{"compound": "monoclinic HfO2(-111) fluorinated to 18.3 F atoms/nm²", "system": "Cl atom (bonded to Zr; one of 3 alike) of intact adsorbed ZrCl4, areal coverage of 0.76 per square nanometer", "method": "HSE06 ΔSCF on r2SCAN+rVV10 geometries", "remark": "not checked against measurements; the surface is metastable, as it has a lower form; partly dissociated, with a bond stretched by over 18%", "Cl 2p3/2 BE shift (reference: Cl attached to Zr in ZrCl4 vapor) [eV]": -1.33}
{"compound": "NH2/H-terminated AlN(10-10) (one NH2 on each top-layer Al, one H on each top-layer N)", "system": "Cl atom (bonded to Mo; Cl-Mo 2.31 Å) of intact adsorbed MoO2Cl2, areal coverage of 1.08 per square nanometer", "method": "r2SCAN ΔSCF on r2SCAN+rVV10 geometries", "remark": "not checked against measurements", "Cl 2p3/2 BE shift (reference: Cl attached to Mo in MoO2Cl2 vapor) [eV]": -3.88, "initial-state term of ΔEB(Cl 2p3/2) relative to Cl attached to Mo in MoO2Cl2 gas [eV]": -2.68, "Cl 2p3/2 BE shift due to final-state effects, referenced to Cl bound to Mo in MoO2Cl2 vapor [eV]": -1.20}
{"compound": "clean (-111) face of ZrO2 in the monoclinic phase", "system": "Cl atom (in ClOS; bonded to S, and to Zr of the surface) of reacted SOCl2 (split into ClOS (on O and Zr) and Cl (on Zr)), areal coverage of 0.75 per square nanometer", "method": "PBEsol ΔSCF on r2SCAN+rVV10 geometries", "remark": "not checked against measurements; other products may be lower", "Cl 2p3/2 BE shift (reference: Cl attached to S in SOCl2 vapor) [eV]": -2.48}
{"compound": "hydroxylated w-ZnO(0001) with a bridging OH coverage of 5.6 nm⁻²", "system": "Cl atom (bonded to Al) of intact adsorbed AlCl3, areal coverage of 0.92 per square nanometer", "method": "r2SCAN ΔSCF on r2SCAN+rVV10 geometries", "remark": "not checked against measurements; the slab has an unscreened polarization field; partly dissociated, with a bond stretched by over 18%; at best metastable, as a reacted form is lower; a bond of the surface opens", "Cl 2p3/2 BE shift (reference: Cl attached to Al in AlCl3 vapor) [eV]": -4.66, "initial-state term of ΔEB(Cl 2p3/2) relative to Cl attached to Al in AlCl3 gas [eV]": -3.57, "Cl 2p3/2 BE shift due to final-state effects, referenced to Cl bound to Al in AlCl3 vapor [eV]": -1.09}
{"compound": "F-terminated amorphous Al2O3 (7.2 F nm⁻²)", "system": "Cl atom (bonded to Cl, and to Al of the surface) of intact adsorbed Cl2, areal coverage of 0.90 per square nanometer", "method": "HSE06 ΔSCF on r2SCAN+rVV10 geometries", "remark": "not checked against measurements; one small patch, and a learned potential made the glass; the surface is metastable, as it has a lower form; less sure, as electrons probably drifted into a level that the hole pulls down", "ΔBE(Cl 2p3/2) vs. Cl bonded to Cl in Cl2(g) [eV]": 0.10}